Simulation summary

r2SCAN ΔSCF on r2SCAN+rVV10 geometries gives a surface Ru atom (bonded to 9 Ru, and to Cl of the adsorbate; level with the adsorbate-free surface's top heavy atom; one of 5 alike) beside reacted WOCl4 (split into Cl3OW (on Ru) and Cl (on Ru)) on bare Ru(0001) surface (θ = 0.99 nm⁻²) (remark: its lab check passed, but had no case like this; other products may be lower) a Ru 3d5/2 core-level binding energy (CLBE, Fermi-level reference, aligned to one measured peak) of 279.72 eV, a XPS chemical shift of Ru 3d5/2 from the substrate component of -0.28 eV, a Ru 3d5/2 core-level shift excluding final-state screening, relative to the same line of the substrate of -0.22 eV and a final-state contribution to the Ru 3d5/2 core-level shift relative to the substrate peak of -0.06 eV.

transition-state theory on HSE06-D3(BJ)//r2SCAN+rVV10 gives the reaction CoCp(CO)2 → Co(C5H5)(CO)* + CO (CoCp(CO)2 = dicarbonyl(cyclopentadienyl)cobalt) on methylated amorphous SiO2 with 2.8 Si-CH3/nm² and 1.4 OH/nm² (model of SiOCH) (surface cell area 1.45 nm², p = 10 Pa) (remark: r2SCAN+rVV10 missed its lab check on sticking probabilities; one patch of a glass that a learned potential made; the slab may have a lower form; with estimated vibrations) a log10 of the net rate per site in s⁻¹ at 150 °C, for this reaction in the absence of competing ones of -14.2, a log10 of the net rate per site in s⁻¹ at 250 °C, for this reaction in the absence of competing ones of -11.5, a log10 of the net rate per site in s⁻¹ at 350 °C, for this reaction in the absence of competing ones of -9.7 and a log10 of the net rate per site in s⁻¹ at 450 °C, for this reaction in the absence of competing ones of -8.4.

HSE06 ΔSCF on r2SCAN geometries gives an In atom (with a share of the trapped electrons; neighbours O at 2.13, 2.19, 2.20 and 2.51 Å; nearest metal Zn at 2.75 Å; 3.85 Å from the defect) at an O vacancy holding one H (charge -1; as H on metal; the missing O was bonded to 1 Ga and 2 Zn; nearest metals Ga at 1.7 Å, Zn at 1.9 Å, Zn at 2.1 Å, Ga at 3.2 Å and Ga at 3.6 Å) in amorphous InGaZnO4 (remark: not checked against measurements; a learned potential made the glass; it may ionize in a larger cell; metals trap two of the electrons, and in HSE06 such forms are almost never as stable as charge +1; without the cell's charged background, about 0.2 eV higher per unit of positive charge) an In 3d core-level binding energy shift relative to the In average in the defect-free film of -0.88 eV.

PBE0-D3(BJ) gives the gas-phase reaction Co(dmap)3 + H2O → Co(OH)(dmap)2 + Hdmap (dmap: 1-dimethylamino-2-propoxo) (remark: not checked against measurements; a ground state's spin is unsure) a ΔH_rxn at 298 K of 3.4 kJ/mol and an entropy change of the reaction at 298 K and 1 bar of 52 J/(mol K).

r2SCAN+rVV10 gives a free-standing (112) film of 8 cation layers cut from tetragonal (P42/nmc) HfO2 (indexed on a 3.6 × 3.6 × 5.2 Å cell, in-plane lattice relaxed, with areas as cut, bare) (remark: not checked against measurements; the film left that phase as it relaxed, and what it became depends on the search) a slab energy in excess of the bulk crystal divided by the total area of both surfaces of 1.539 J/m2, a relative energy ΔE referenced to monoclinic P21/c bulk of 564.3 meV per cation and a magnitude of the vacuum potential step across the slab of 0.02 eV.

HSE06 ΔSCF on r2SCAN+rVV10 geometries gives an O atom (in ClMoO2; bonded to Mo; accepting an H bond from O; one of 2 alike) of the adsorbed product of the step O-H* + MoO2Cl2 → O-MoO2Cl* + HCl on Si(111) with a full monolayer of OH in on-top sites (θ = 0.87 nm⁻²) (remark: its lab check passed, but had no case like this; an idealized termination; the product may have lower forms; less sure, as electrons probably drifted into a level that the hole pulls down) an O 1s core-level binding energy (CLBE, from the surface's pre-adsorption vacuum level, aligned to one measured peak) of 535.59 eV.

HSE06 on r2SCAN geometries gives Nb-doped ZnO (P63mc, 2.78% of Zn sites substituted, 1.2×10²¹ cm⁻³) (periodic array of neutral dopants, at the undoped r2SCAN lattice, site symmetry m, no spin-orbit coupling) (remark: not checked against measurements; another form is close in energy, and other methods may prefer it) a carrier group velocity at the Fermi surface divided by that of the pristine host band, corrected for the array's zone folding of 1.01, a Fermi-surface spectral weight of the unfolded band of 96 %, a Nb band character at EF of 1.7 % and a contribution of the replaced host atom to the band at the Fermi surface before doping of 1.3 %.

HSE06 (partly with r2SCAN force constants) + T-matrix and Boltzmann transport predicts that a chlorine substitutional on nitrogen in c-BN (q = +1, 1 unpaired spin, defect density 1e20 cm⁻³, without phonon-carrier scattering) (remark: the same calculation in r2SCAN missed its lab check on dopants that give free carriers; the defect's scattering is probably a little low; leaves out scattering by the defect's spin or reorientation) has a mean defect-induced phonon scattering rate at 3 THz of 0.14 ns⁻¹, a mean defect-induced phonon scattering rate at 4 THz of 0.49 ns⁻¹, a mean defect-induced phonon scattering rate at 6 THz of 3.4 ns⁻¹, a mean defect-induced phonon scattering rate at 8 THz of 21 ns⁻¹, a mean defect-induced phonon scattering rate at 12 THz of 230 ns⁻¹ and a mean defect-induced phonon scattering rate at 16 THz of 140 ns⁻¹.

ωB97X-D3(BJ) predicts that the gas-phase oxidative addition Ru(chd)(CO)2 + SiH4 → RuH(SiH3)(chd)(CO)2 (chd: 1,3-cyclohexadiene) has a Hirshfeld partial charge on the Ru atom of the first reactant of 0.30 e, a length of the reacting Si–H bond in the second reactant of 1.48 angstrom, a MBO of the reacting Si–H bond in reactant 2 of 0.96 and a silicon partial charge in reactant 2 (Hirshfeld scheme) of 0.29 e.

optB88-vdW on rev-vdW-DF2 geometries gives an ordered monolayer of the sulfonic acid C12H26O3S (R-SO3H → RSO3* + ½ H2, R = dodecyl) on clean copper (111) surface (remark: this kind of calculation missed its lab check) an energetically most favorable coverage on a per-molecule basis (out of 3.64, 4.55 and 5.21) of 4.55 molecules/nm².

HSE06+rVV10 on r2SCAN+rVV10 geometries gives Cr/1H-WS2 free-standing monolayer with a four-S vacancy cluster made of two adjacent empty columns (one Cr atom) (remark: the same calculation in r2SCAN+rVV10 missed its lab check; a lower path may be missing) a relative energy of the permeation transition state (reference: isolated atom) of 0.30 eV and an ETS for penetration vs. adatom on the pristine sheet of 1.13 eV.